First-principles data

Task: estimate the HISS result for oxygen interstitial close to the amorphous HfO$_2$/amorphous InGaZnO$_4$ interface (1.8 Å into the amorphous HfO2 from interface 1, bonded to 3 Hf at charge +2, bonded to 1 Ga + 2 Hf + 1 In at charge -2) (remark: one site in one model; the defect moves or rebonds away from this site; not converged with the cell's size; the same calculation in HSE06 missed its lab check).
Answer: effective Hubbard correlation energy U of the defect at charge +1 -0.68 eV

Q: What does DD-PBE0 give for molecular N$_2$ at an interstitial site in a-InGaZnO$_4$ generated with a cooling rate of 3 K/ps (at the edge of a void, where it stays intact as N$_2$ at net charge 0, neither N attached to a metal, electron chemical potential at the CBM, N$_2$ gas reservoir) (remark: a learned potential made the glass; not checked against measurements; without dispersion; one site in one model)?
A: The E$_f$ (q = 0) is 1.38 eV.

Q: What does HISS give for the nitrogen-on-oxygen substitutional defect in amorphous indium-gallium-zinc oxide (In:Ga:Zn molar ratio of 3:2:1) (O site originally coordinated by two Ga at 1.98 and 2.11 Å and two In at 2.12 and 2.19 Å) (remark: a learned potential made the glass; not checked against measurements, and a related check on crystals missed; a single hole may be bound too weakly; one site in one model)?
A: The charge-state transition level (0/+1) under the CBM is 1.65 eV, the charge-state transition level (-1/0) under the CBM is 1.36 eV, the charge-state transition level (0/+1) referenced to the VBM is 1.65 eV and the charge-state transition level (-1/0) referenced to the VBM is 1.95 eV.

Q: What does r2SCAN-D4//ωB97X-D3(BJ) give for gaseous MnI3 (name: manganese triiodide) (remark: not checked against measurements)?
A: The IE_ad (rearranged cation structure) is 8.66 eV and the electron affinity (adiabatic) is 4.31 eV.

Q: What does PBE0-D3(BJ)/SMD//B3LYP-D4 with no outer waters give for the aqueous conversion of [Hg(C2O4)(H2O)3] (distorted square pyramidal, singlet, ligand bound by 2 carboxyl O) to [Hg(C2HO4)(OH)(H2O)] (T-shaped, singlet, ligand bound by 1 carboxyl O, protonated at carboxyl O) (balanced by liquid water; ligand, in any protonation state: oxalate) (remark: not checked against measurements)?
A: The ΔG°(25 °C) is -11.9 kJ mol⁻¹.

Task: estimate the r²SCAN result for Pt on Si's site in zinc-blende SiGe (F-43m) (an ordered alloy, in its lowest form at each charge) (remark: the same atoms are lower as another defect; the spin is unsure; not checked against measurements).
Answer: lowest principal value of the force dipole tensor at defect charge q = 0 (positive when it dilates the crystal) -3.7 eV, intermediate principal elastic dipole component, charge 0 (sign convention: positive = expansive) -3.7 eV and elastic dipole tensor, max. principal value (q = 0, > 0 for expansion) 9.0 eV

Task: estimate the r2SCAN+rVV10 result for the band of the rock of GeH3 bonded to Si (mixed with the motion of the slab's own bonds; 4 modes per cell) at the reacting site after the step Ge2H6(g) → GeH3* + GeH3* (at the two atoms of one dimer (bare Si and bare Si)) on H/Si$_{0.25}$Ge$_{0.75}$(001)-(2×1) (covered except at the reacting site) (cell area 2.5 nm²) (remark: the product may have lower forms).
Answer: intensity-weighted centroid of the harmonic frequencies 466 cm⁻¹ and harmonic frequency with H replaced by D 378 cm⁻¹

Task: estimate the HSE06 (partly with r2SCAN force constants) + T-matrix and Boltzmann transport result for the Sb$_{B}$ defect in cubic BAs (F-43m) (1 × 10²⁰ cm⁻³ defects in the +1 charge state, 1 unpaired electron each, excluding scattering by free carriers) (remark: the same calculation in r2SCAN missed its lab check on dopants that give free carriers; leaves out scattering by the defect's spin or reorientation; from a small supercell, whose images affect the defect strongly).
Answer: κ$_{lat}$ at room temperature with the defects modeled as pure mass disorder 153 W/mK and lattice thermal conductivity κ$_L$ at room temperature including only the force-constant perturbation of the defect 140 W/mK